Computed values

With DFT (LDA), we obtain for FeSi-type osmium monosilicide an E_f of -0.39 eV per atom. Experiment gives it a formation enthalpy of -0.338 eV/atom (298 K).

With MACE-MPA-0 (machine-learned potential), we obtain for HfO8SiTi2 (Pm) an E_f of -3.14 eV per atom.

Calculations on Ho3MnP4Sc3 (P6_3mc) with DFT-PBE yield an E_f of -1.02 eV per atom.

Calculations on Al4AsN3 (P-43m) with SevenNet-0 (machine-learned potential) yield an E_f of -0.78 eV per atom.

With DFT-PBEsol, we obtain for AgCrZrS4 (P2/m) an E_f of -0.93 eV per atom.

Calculations on GeNi4Si3 (Pm) with DFT-PBE (remark: doubtful: it includes the strain energy of another functional's geometry) yield an E_f of -0.42 eV per atom.

With DFT-PBEsol, we obtain for HgLa2 (P6_3/mmc) an E_f of -0.35 eV per atom.

With DFT (LDA), we obtain for CoFeO6Sr2 (Fm-3m) an E_f of -2.22 eV per atom.